Calculated properties

With PBEsol on HSE06 geometries, we obtain for a complex of Si replacing B and a missing N atom (Si_B–V_N) in h-boron nitride [P63/mmc, hexagonal] (at the measured lattice, charge +1, spin 1/2, about C2 symmetry, nucleus: B with 3 N at 1.43 to 1.44 Å, 2.45 Å from the atom with the most spin, mean of 2 alike) a ¹¹B Fermi contact term A_iso of 12.0 MHz, an A_dip(¹¹B) (A∥ = A_iso + 2A_dip) of 1.74 MHz, a nuclear quadrupole coupling constant of ¹¹B of 3.43 MHz and a Voronoi spin population of the atom of 0.012 electrons. Calculations on 2H-stacked MoSe2 (P63/mmc) in which antimony substitutes for 2.08% of the selenium atoms (impurity density 6.7×10²⁰ cm⁻³) (bulk layered host at its undoped r2SCAN+rVV10 lattice constants, regularly spaced neutral dopants, without spin-orbit effects) with HSE06 on r²SCAN+rVV10 geometries (remark: not checked against measurements; the sampled k-points may miss some valleys) yield an energy difference between the valence band edge and the Fermi level (E_v − E_F) of 0.267 eV and a distance of the Fermi level below the bottom of the conduction band of 1.566 eV. Calculations on an In atom (bonded to 6 O; 3.23 Å from the defect) at an O vacancy with one H 3.7 Å away (charge -1; as H on metal; the missing O was bonded to 4 In; the metals nearest to the vacant site are Ga at 1.7 Å, In at 1.7 Å, In at 1.8 Å, In at 3.2 Å and Zn at 3.6 Å) in amorphous multicomponent oxide with In, Ga and Zn cations in a mole ratio of 4:1:1 with LAK on r²SCAN geometries (remark: such values missed their lab check, which had only other elements; a learned potential made the glass; it may ionize in a larger cell; metals trap two of the electrons, and in HSE06 such forms are almost never as stable as charge +1) yield a ¹¹⁵In NMR quadrupolar coupling parameter C_Q of -182 MHz. With finite-field PBEsol, we obtain for those unreacted Si-H bonds that were held in place (4 per cell) around the step O-H* + SiMe3(NMe2) → O-SiMe3* + HNMe2 on Si(100)-(2×1), with one OH and one H on each dimer, and every OH on the same side of the row (1.2 nm² cell) (remark: not checked against measurements; the product may have lower forms; each bond is taken as a local mode) a total IR absorption intensity of these bonds' stretches in the step's product state (E-field along the surface normal) of 54 km/mol. Calculations on the reaction N-GaMe2* + NH3 + NH3 → N-GaMe(NH2)* + CH4 + NH3 (co-reactant's ligand exchange; following N-H* + GaMe3 → N-GaMe2* + CH4; the grafted Ga is bonded to one N and one NH2 of the surface) on GaN(10-10), with one NH2 on each top Ga and one H on each top N (0.99 nm² cell) with rev-vdW-DF2//r²SCAN+rVV10 (remark: r2SCAN+rVV10 missed its lab check on barriers; a higher saddle may lie on the way; a lower path may exist) yield an activation energy from the adsorbed state of 2.24 eV, an energy of the activated complex with the isolated reactants taken as zero of 1.38 eV and a transition-state energy relative to the adsorbed products of 2.12 eV. With transition-state theory on RPBE//r²SCAN+rVV10, we obtain for the etch step (*O)SiF3 + H2O(g) → *OH + SiF3(OH)(g) (H2O breaking the last Si-O back bond; once the site has reacted with 2 HF) on amorphous SiO2 with 1.4 free OH per nm² (at the Si that starts bonded to F at 1.56, F at 1.57, F at 1.58 and O at 1.59 Å, whose 1.59 Å bond breaks, 1.45 nm² cell) (remark: r2SCAN+rVV10 missed its lab check on barriers; a higher saddle may lie on the way; one patch of a glass that a learned potential made; one site of one small amorphous model; the surface is metastable, as it has a lower form) a log10 of the forward rate per vacant site (s⁻¹) from the gas at a reactant partial pressure of 1 Torr and 25 °C of -16.6, a log10 of the forward rate per vacant site (s⁻¹) from the gas at a reactant partial pressure of 1 Torr and 250 °C of -8.9 and a log10 of the forward rate per vacant site (s⁻¹) from the gas at a reactant partial pressure of 1 Torr and 600 °C of -4.7. Calculations on the reactant complex of the gas-phase ligand exchange Ni(EtCp)2 + Al(CH3)3 → Ni(EtCp)(CH3) + Al(EtCp)(CH3)2 (spin triplet) with ωB97X-D3(BJ) yield an Al-C internuclear distance for the bond formed in going from reactants to products of 2.47 Å and an Al–C Mayer BO (bond made in the reaction) of 0.26. With DD-PBE0 on HSE06 geometries, we obtain for Co replacing La (Co_La) in hexagonal lanthana (charge +2, spin 3, about Cs symmetry, nucleus: La with 7 O at 2.32 to 2.69 Å, 5.98 Å from the atom with the most spin) (remark: a lower, rearranged state exists) a Voronoi spin population of the atom of 0.013 electrons. With LAK on r²SCAN geometries, we obtain for an In atom (bonded to 5 O and 1 H; to 5 O without the defect; 1.87 Å from the defect) at interstitial H (charge -1; as H on metal; nearest metals Zn at 1.6 Å, In at 1.9 Å, In at 2.3 Å, Zn at 3.0 Å and Zn at 3.5 Å) in amorphous multicomponent oxide with In, Ga and Zn cations in a mole ratio of 3:1:1 (remark: such values missed their lab check, which had only other elements; a learned potential made the glass; usually not the lowest form at this charge) a ¹¹⁵In NMR quadrupolar coupling parameter C_Q of -110 MHz. With r²SCAN+rVV10, we obtain for a Cl atom (bonded to Nb; Cl-Nb 2.28 Å; one of 2 alike) of intact adsorbed NbCl5 on O-covered Ir(111) (0.25 ML, fcc sites, 2×2) (at a coverage of 0.98/nm²) (remark: partly dissociated, with a bond stretched by over 18%; at best metastable, as a reacted form is lower; a bond of the surface opens) a height relative to the topmost heavy atom of the surface before adsorption of 3.2 Å. Calculations on Ag on Ti's site in tetragonal SrTiO3 [I4/mcm] (net spin 1 μB at charge -2 and 0 μB at charge -3) with r2SCAN (remark: depends on the cell's size; may include a distortion of the host itself) yield a mass-weighted atomic displacement between the relaxed -2 and -3 charge states of 4.53 amu^½ Å and a largest shift in atomic position between the relaxed -2 and -3 charge states of 0.34 Å. Calculations on an O atom (neighbours Ga at 1.84 Å (which has 4 O), Ga at 1.91 Å (5 O), In at 2.22 Å (5 O); 2.49 Å from the defect) at an O vacancy (charge 0; the missing O was bonded to 1 In and 2 Ga; nearest metals Ga at 1.5 Å, In at 1.9 Å, Ga at 2.4 Å, Ga at 3.3 Å and Ga at 3.7 Å) in amorphous In-Ga-Zn oxide (In:Ga:Zn = 2:3:1) with r²SCAN ΔSCF (remark: not checked against measurements; a learned potential made the glass) yield an O 1s core-level shift (CLS) from the mean O binding energy in the pristine film of -0.23 eV.